Simulation summary

With CHGNet 0.3.0 (machine-learned potential), we obtain for AlB2-type erbium disilicide (ε_biax = -3% in the (0001) plane, all other strains zero) a total energy per atom referenced to zero strain of 24.19 meV per atom and an avg. in-plane stress (+ = tension) of -8.246 GPa.
Calculations on HfTi3O8 (Cmmm) (+3% biaxial strain in the (010) plane) with PET-OMat-S (machine-learned potential) yield a total energy per atom referenced to zero strain of 33.55 meV per atom and an avg. in-plane stress (+ = tension) of 15.01 GPa.
Calculations on Cd₂PI (P3m1, no. 156) (ε_biax = -2.4% in the (0001) plane, all other strains zero) with DFT-LDA yield a total energy per atom referenced to zero strain of 13.03 meV per atom and an avg. in-plane stress (+ = tension) of -3.060 GPa.
Calculations on Mo₂WN₃ (P3̄m1, no. 164) (ε_biax = +3% in the (0001) plane) with PET-OMAD-S (machine-learned potential) yield a total energy per atom referenced to zero strain of 31.34 meV per atom and an avg. in-plane stress (+ = tension) of 16.32 GPa.
With MACE-MPA-0 (machine-learned potential), we obtain for FeCo6Pt7 (P4/mmm) (-1.5% biaxial strain in the (001) plane, other dimensions held) a total energy per atom referenced to zero strain of 10.72 meV per atom and an avg. in-plane stress (+ = tension) of -8.795 GPa.
With DFT (PBEsol), we obtain for GeSi3O8 (Cmmm) (+3.38% shear strain between [010] and [001]) a total energy per atom referenced to zero strain of 5.617 meV per atom and a τ_shear of 6.465 GPa.
Calculations on MoWSe₄ (Pmmn, no. 59) (-4.5% [001] uniaxial strain) with PET-OMAD-S+D3(BJ) (machine-learned potential) yield a total energy per atom referenced to zero strain of 23.97 meV per atom and a uniaxial tensile stress (negative in compression) of -9.341 GPa.
Calculations on Cd₂SeTe (R3m, no. 160) (ε_biax = +3% in the (0001) plane, all other strains zero) with Stillinger-Weber (force field) yield a total energy per atom referenced to zero strain of 18.51 meV per atom and an avg. in-plane stress (+ = tension) of 3.080 GPa.